Ba4OSe3 in R-3m | DFT-PBEsol (remark: without LO-TO splitting) | maximum zone-center phonon frequency (no LO-TO splitting) 265 cm-1
MgWS4 in P2/c, -1.5% biaxial strain in the (100) plane | PET-MAD-S 1.6 (machine-learned potential) (remark: without LO-TO splitting) | maximum zone-center phonon frequency (no LO-TO splitting) 467 cm-1